First-principles data

Q: What does DFT-r2SCAN give for an O atom (bonded to 3 In; 2.99 Å from the defect) at interstitial H (charge -1; as a hydroxyl; nearest metals In at 2.7 Å, In at 2.7 Å, In at 2.9 Å, In at 3.3 Å and In at 3.3 Å) in a-InZnO (In:Zn = 5:1) (remark: such values missed their lab check; a learned potential made the glass; metals trap two of the electrons, and in HSE06 such forms are almost never as stable as charge +1; includes a lasting rearrangement of the glass)?
A: The quadrupole coupling C_Q of ¹⁷O is 3.55 MHz and the field-gradient asymmetry η is 0.47.

Task: estimate the DFT-r2SCAN result for an O atom (of a hydroxyl; neighbours In at 2.25 Å (which has 5 O), In at 2.28 Å (6 O), In at 2.36 Å (7 O); H at 1.013 Å; 1.01 Å from the defect) at interstitial H (charge -1; as a hydroxyl; nearest metals In at 2.5 Å, In at 2.5 Å, In at 2.6 Å, In at 2.8 Å and In at 3.2 Å) in a-InGaO (In:Ga = 3:1) (remark: such values missed their lab check; a learned potential made the glass; metals trap two of the electrons, and in HSE06 such forms are almost never as stable as charge +1; includes a lasting rearrangement of the glass; the sign means little, as η is near 1).
Answer: quadrupole coupling C_Q of ¹⁷O -3.66 MHz and field-gradient asymmetry η 0.90